Crystal; Symmetry; Theory; Remark; Formation energy [eV atom⁻¹]
Cu13Co2; C2/m; SOGGA11; doubtful: it includes the strain energy of another functional's geometry; 0.14
MnCo4Ga5; P4/mmm; PET-OMat-S (machine-learned potential); -; -0.24
Co5Ni; No. 65; r²SCAN; -; -0.02
Cu2WSe5; No. 12; SOGGA11; doubtful: it includes the strain energy of another functional's geometry; 0.06
Ca2LaPt2PdPb3; No. 38; HSE; -; -0.86
Cu5Al6; No. 71; optB88-vdW; doubtful: it includes the strain energy of another functional's geometry; -0.17
NiGeS3; No. 162; rev-vdW-DF2; -; -0.29
Zr2V3Mo2; No. 166; MACE-MPA-0 (machine-learned potential); doubtful: it relaxed to a cell whose proportions differ from the given one's by over 8%; 0.10